Computed values

Q: What does rev-vdW-DF2 give for CHCHCCH adsorbed on Al-terminated NiAl(100) (remark: this method missed its lab check)?
A: The formation energy (against CH4(g) and H2(g)) is 3.65 eV.

Task: estimate the ωB97M-V/SMD//B3LYP-D4 result for HF2⁻ attack on a Si(OH)F2-GeH3 cluster representing SiGe with Si–Ge bond rupture in aqueous medium (microsolvated by 3 extra waters, 1 mol/L etchant, associative route) (remark: this method missed its lab check).
Answer: electronic energy of the fourth transition state relative to the separated reactants (H transfer) -49.2 kJ/mol, electronic energy of the fourth intermediate relative to the separated reactants (with the bond broken and a new group on the center) -60.4 kJ/mol, electronic energy of the fifth transition state relative to the separated reactants (H transfer) -58.2 kJ/mol and electronic energy of the product complex relative to the separated reactants -183.0 kJ/mol

Task: estimate the HSE06 on r²SCAN geometries result for a Ga atom (bonded to 4 O; 3.77 Å from the defect) at interstitial H (charge -1; as a hydroxyl; nearest metals Ga at 2.6 Å, In at 2.7 Å, In at 2.8 Å, In at 3.0 Å and In at 3.4 Å) in non-crystalline In–Ga–Zn oxide with [In]:[Ga]:[Zn] = 3:2:1 (remark: such values missed their lab check; a learned potential made the glass; it may ionize in a larger cell; metals trap two of the electrons, and in HSE06 such forms are almost never as stable as charge +1).
Answer: quadrupole coupling C_Q of ⁷¹Ga 15.8 MHz

Task: estimate the r²SCAN+rVV10 result for the silicon interstitial in romarchite (SnO).
Answer: Bader charge of the Si atom (defect charge +2) 2.61 e